| formula | symmetry | case | method | remark | threshold energy for strong absorption (10 per micrometer) [eV] | reflectivity at 589 nm [%] | optical constant n at 589 nm | absorption index k at 589 nm | optical constant n at 193 nm | absorption index k at 193 nm | experimental value |
|---|---|---|---|---|---|---|---|---|---|---|---|
| pyrite-type GeN2 | - | uniaxial strain ∥ [111]: -3% | TASK | - | 4.888 | 17.51 | 2.439 | 0.000 | 3.167 | 0.507 | - |
| Ge2C3 | #12 | - | mBJ | - | 2.731 | 30.84 | 3.495 | 0.102 | 2.988 | 2.451 | - |
| CsRbK2Cl4 | #10 | - | HSE06 hybrid DFT | - | 7.231 | 4.575 | 1.544 | 0.000 | 1.817 | 0.089 | - |
| ordered Ir2Te1.25S1.75 | #1 | biaxially strained by +2.4% in the (001) plane, cell otherwise fixed | HSE06 hybrid DFT | doubtful | 1.195 | 49.69 | 4.893 | 2.043 | 1.923 | 2.209 | - |
| CdGeMg2O4 | #25 | - | rev-vdW-DF2 | - | 1.618 | 27.28 | 2.527 | 1.209 | 1.960 | 1.194 | - |
| AgNaIn2Te4 | #121 | - | M06-HF | - | 6.125 | 11.68 | 2.038 | 0.000 | 2.697 | 0.270 | - |
| NiN4H6O4 | #12 | at 2 gigapascals | HSE06 hybrid DFT | - | 4.067 | 9.896 | 1.918 | 0.000 | 1.634 | 0.747 | - |
| γ-Si3N4 | Fd-3m | +3% biaxial strain in the (111) plane | revTPSS | - | 5.368 | 16.89 | 2.395 | 0.000 | 3.178 | 0.537 | unstrained Si3N4 (amorphous, noncrystalline): refractive index 1.998 (at 1240 nm) |
| Na2O | #141 | - | r2SCAN meta-GGA | - | 2.112 | 12.31 | 1.932 | 0.466 | 1.225 | 0.511 | - |
| K2HfHF5 | Amm2 | - | r2SCAN meta-GGA | - | 5.882 | 5.526 | 1.615 | 0.000 | 1.726 | 0.816 | - |
| Sc2CdGeO5 | #156 | lattice fixed to that of Sc2ZnGeO5 | r2SCAN+rVV10 | - | 2.586 | 21.34 | 2.717 | 0.000 | 2.122 | 1.324 | - |
| TlAlPo2 | I4/mcm | +1.5% biaxial strain in the (001) plane | HSE06 hybrid DFT | - | 1.938 | 37.39 | 4.006 | 0.731 | 1.413 | 2.260 | - |